When the reaction CH3CH* → CH3* + CH* on Si-terminated CoSi2(111) is calculated with harmonic transition-state theory on rev-vdW-DF2 (remark: this method missed its lab check on barriers), the decadic logarithm of the forward rate coefficient in s⁻¹ at 200 °C is -8.1, the decadic logarithm of the forward rate coefficient in s⁻¹ at 300 °C is -4.3, the decadic logarithm of the forward rate coefficient in s⁻¹ at 400 °C is -1.7 and the log10 of the backward rate constant in site⁻¹ s⁻¹ at 300 °C and unit coverages is 0.6.
When a Ga atom (with a share of the trapped electrons; neighbours O at 1.78, 1.92 and 2.02 Å; nearest metal Ga at 2.34 Å; 3.4 Å from the defect) at interstitial H (charge -1; as a hydroxyl; nearest metals Ga at 2.5 Å, In at 2.7 Å, In at 3.0 Å, In at 3.0 Å and In at 3.3 Å) in amorphous In-Ga-Zn oxide (In:Ga:Zn = 3:1:1) is calculated with LAK on r²SCAN geometries (remark: such values missed their lab check; a learned potential made the glass; it may ionize in a larger cell; metals trap two of the electrons, and in HSE06 such forms are almost never as stable as charge +1; includes a lasting rearrangement of the glass), the NQCC C_Q for Ga-71 is -40.1 MHz and the EFG asymmetry parameter η is 0.46.
We ran scalar-relativistic MP2 on an isolated pair of neutral Ga and Se atoms (lowest electronic state found, head-on collision, by centre-of-mass energy) (remark: not checked against measurements) and found that its closest-approach distance at 1 eV is 1.678 Å, its closest-approach distance at 3 eV is 1.613 Å, its closest-approach distance at 10 eV is 1.468 Å, its closest-approach distance at 30 eV is 1.268 Å, its closest-approach distance at 100 eV is 1.014 Å and its closest-approach distance at 300 eV is 0.802 Å.
When the reaction Al* + 3 F* + pyridine(g) → Al vacancy + AlF3(py)(g) (py = pyridine) at a top Al atom (originally bonded to 4 F and 2 O) on a-AlOF (for a reconstructed variant of the surface, lateral cell area 1.39 nm²) is calculated with r²SCAN+rVV10 (remark: not checked against measurements; one site of one small amorphous model), the ΔE$_{overall}$ per atom removed is 3.58 eV.
We ran DFT-r2SCAN on an O atom (bonded to 2 In and 1 Zn; 3.57 Å from the defect) at interstitial H (charge -1; as a hydroxyl; nearest metals Ga at 2.5 Å, Zn at 2.6 Å, Ga at 2.6 Å, In at 2.8 Å and Ga at 3.0 Å) in amorphous InGaZnO4 (cooled at 270 K/ps) (remark: not checked against measurements; a learned potential made the glass; metals trap two of the electrons, and in HSE06 such forms are almost never as stable as charge +1; includes a lasting rearrangement of the glass; without the cell's charged background, about 0.2 eV higher per unit of positive charge; with the core hole its sign may differ) and found that its initial-state O 1s core-level shift (CLS) from the mean O binding energy in the defect-free film is -0.56 eV and its ΔE$_B$(O 1s, initial state) with respect to the same site in the defect-free cell is -0.21 eV.
When Mo_S + V_S (same atomic plane) in a free-standing 2H-MoS$_2$ ML is calculated with rev-vdW-DF2, the preferred charge state when the Fermi level lies at the middle of the band gap is 0.00 e.
We ran rev-vdW-DF2//r²SCAN+rVV10 on Ge(100)-(2×1) with one Cl on each dimer atom and adsorbed CO$_2$ (molecular adsorbate, areal density 0.78 nm⁻²) (remark: not checked against measurements) and found that its adsorption energy (negative if bound) is -0.19 eV.
When the in-plane V_Se–V_Se complex in freestanding single-layer GaSe is calculated with dielectric-dependent range-separated hybrid r²SCAN, the preferred charge state when the Fermi level lies at the middle of the band gap is 0.00 e, the maximum stable charge state is 2 e and the most negative thermodynamically stable charge is -2 e.